Calculated properties

NaLaZr2O6 (Pmm2) was studied in DFT-r2SCAN (remark: doubtful), where its hole mass (harmonic mean over directions) equals 1.820 m_e.

3R-CuO2Sc (at 4.5 GPa) was studied in DFT-PBEsol (remark: doubtful), where its hole mass (harmonic mean over directions) equals 0.854 m_e.

defect chalcopyrite HgGa2Se4 (I-4) (-1% biaxial strain in the (110) plane) was studied in PBE+D3(BJ), where its hole mass (harmonic mean over directions) equals 0.243 m_e.

HfO6Pb2Ti (P4/mmm) was studied in DFT-PBEsol, where its hole mass (harmonic mean over directions) equals 0.419 m_e.

GaIn4P5 (Imm2) (+3% uniaxial strain along [001], other dimensions held) was studied in DFT-PBE (remark: doubtful: the gap is so narrow that the bands may be inverted), where its hole mass (harmonic mean over directions) equals 0.063 m_e.

Within DFT-PBEsol, CdO8W2Zn (P2) (+3% biaxial strain in the (100) plane, other dimensions held) (remark: doubtful) is found to have a hole mass (harmonic mean over directions) of 1.273 m_e and an energy relative to the unstrained cell of 17.97 meV/atom.

Within DFT (LDA), AlGaIn2O6 (P-6m2) (at 4 GPa) (remark: doubtful) is found to have a hole mass (harmonic mean over directions) of 1.811 m_e.

Within r2SCAN+rVV10, Sr2GeTiO6 (P-3m1) is found to have a hole mass (harmonic mean over directions) of 1.765 m_e.

Within DFT-PBE, Cd4SeTe3 (Cm) (+2.4% biaxial strain in the (100) plane) is found to have a hole mass (harmonic mean over directions) of 0.144 m_e, an energy relative to the unstrained cell of 7.790 meV/atom and a mean in-plane stress, positive in tension of 1.547 GPa.

Within DFT-PBE, BaO6SrZr2 (R3m) is found to have a hole mass (harmonic mean over directions) of 1.348 m_e.

CKO2 (Pbam) (+3% shear strain between [010] and [001]) was studied in revPBE (remark: doubtful), where its hole mass (harmonic mean over directions) equals 3.237 m_e.

Within PBE+U, O9Pb3Ti2Zr (P4mm) (+2.25% biaxial strain in the (001) plane, other dimensions held) is found to have a hole mass (harmonic mean over directions) of 0.694 m_e.

FeH2InO4 (Pm) was studied in DFT-PBE (remark: not the ground state; doubtful), where its hole mass (harmonic mean over directions) equals 1.695 m_e.

aluminum oxychloride (P2/c) (on the lattice of FeOCl) was studied in SCAN (remark: doubtful), where its hole mass (harmonic mean over directions) equals 1.960 m_e.

K2NbO6Ta (P4mm) (+2% biaxial strain in the (001) plane, other dimensions held) was studied in vdW-DF-C09 (remark: doubtful), where its hole mass (harmonic mean over directions) equals 1.473 m_e.

HfPtS4 (P2/m) was studied in DFT (LDA), where its hole mass (harmonic mean over directions) equals 0.501 m_e.

Within DFT-PBEsol, MoO8TaV (Cm) is found to have a hole mass (harmonic mean over directions) of 2.315 m_e.

Within DFT-PBEsol, InAlO3 (R32) (+0.75% uniaxial strain along [1-100]) (remark: doubtful) is found to have a hole mass (harmonic mean over directions) of 1.661 m_e.

Si5Sn (I-4m2) was studied in DFT-PBE, where its hole mass (harmonic mean over directions) equals 0.180 m_e, its shear modulus (Hill average) equals 51.31 GPa, its Young's modulus (Hill average) equals 125.6 GPa, its elastic constant C11 equals 152.5 GPa and its elastic constant C12 equals 25.45 GPa.

Within DFT-PBEsol, Al2AsP (R3m) (at 4 GPa) is found to have a hole mass (harmonic mean over directions) of 0.291 m_e.

Within rev-vdW-DF2, FPSn2 (Pmn2_1) is found to have a hole mass (harmonic mean over directions) of 0.500 m_e.

CuNa3O3 (P4_2/mnm) (+1.5% biaxial strain in the (110) plane, other dimensions held) was studied in DFT (LDA) (remark: doubtful), where its hole mass (harmonic mean over directions) equals 6.522 m_e.

Within DFT-PBEsol, AlGaTe3 (Cm) (remark: doubtful: the gap is so narrow that the bands may be inverted) is found to have a hole mass (harmonic mean over directions) of 0.465 m_e.

Within DFT-PBE, GeO6PbSi (P2) (on the lattice of SnGeSiO6) (remark: doubtful) is found to have a hole mass (harmonic mean over directions) of 3.920 m_e.

Ga2N5Sc3 (C2/m) was studied in DFT-PBEsol, where its hole mass (harmonic mean over directions) equals 0.477 m_e.

Within DFT (LDA), S5Se3Sn4 (Cm) (-3% biaxial strain in the (001) plane, other dimensions held) (remark: doubtful: the gap is so narrow that the bands may be inverted) is found to have a hole mass (harmonic mean over directions) of 0.593 m_e.

HfSe4Sn (P-3m1) was studied in r2SCAN+rVV10, where its hole mass (harmonic mean over directions) equals 0.524 m_e.

CaCl4Mg (P2/m) was studied in GLLB-SC, where its hole mass (harmonic mean over directions) equals 1.480 m_e.

Within WC, Al3As2Sb (P3m1) is found to have a hole mass (harmonic mean over directions) of 0.227 m_e.

AlB5N6 (P31m) was studied in DFT-PBE, where its hole mass (harmonic mean over directions) equals 0.749 m_e.

Within DFT-PBE, HfO6Sr2Zr (P4/mbm) (remark: doubtful) is found to have a hole mass (harmonic mean over directions) of 2.501 m_e.

AlLa2O6Y (P3m1) was studied in DFT-PBE (remark: doubtful), where its hole mass (harmonic mean over directions) equals 4.913 m_e.